Q: What does DD-PBE0 on HSE06 geometries give for antisite Si on the C sublattice (Si_C) in 4H-SiC [P6₃mc] (4H polytype, charge +1, spin 1/2, on the quasi-cubic site of C, about C1 symmetry, nucleus: Si with 4 C at 1.88 to 1.91 Å, 4.8 Å from the atom with the most spin) (remark: rough, as it's sensitive to the k-mesh; the isotropic part lacks core polarization)?
A: The isotropic ²⁹Si hyperfine parameter A_iso is 8.55 MHz and the anisotropic HF interaction constant b for ²⁹Si (defined by A∥ = a + 2b) is -4.05 MHz.

Q: What does DD-PBE0 on HSE06 geometries give for Zn on Si's site in diamond cubic Si [Fd-3m] (charge 0, spin 1, about C3v symmetry, nucleus: Si with 1 Zn at 2.34 Å and 3 Si at 2.34 Å, 2.34 Å from the atom with the most spin) (remark: the ground state is unsure; sensitive to the k-mesh; rough, as it's sensitive to the k-mesh; the isotropic part lacks core polarization)?
A: The isotropic ²⁹Si hyperfine parameter A_iso is 8.38 MHz and the anisotropic HF interaction constant b for ²⁹Si (defined by A∥ = a + 2b) is 0.71 MHz.

Task: estimate the HSE06 hybrid DFT result for interstitial N in beta-Si3N4 [P63/m] (charge +2, spin 1/2, about Cs symmetry, nucleus: Si with 4 N at 1.67 to 1.94 Å, 2.68 Å from the atom with the most spin) (remark: the isotropic part lacks core polarization).
Answer: isotropic ²⁹Si hyperfine parameter A_iso -37.4 MHz and anisotropic HF interaction constant b for ²⁹Si (defined by A∥ = a + 2b) -7.29 MHz

Task: estimate the HSE06 hybrid DFT result for a defect pair of As on the Si site and the F interstitial (As_Si–Fᵢ) in α-quartz SiO₂ (charge +1, spin 1/2, about C1 symmetry, nucleus: Si with 4 O at 1.59 to 1.65 Å, 2.88 Å from the atom with the most spin) (remark: the isotropic part lacks core polarization).
Answer: isotropic ²⁹Si hyperfine parameter A_iso 12.4 MHz and anisotropic HF interaction constant b for ²⁹Si (defined by A∥ = a + 2b) 0.69 MHz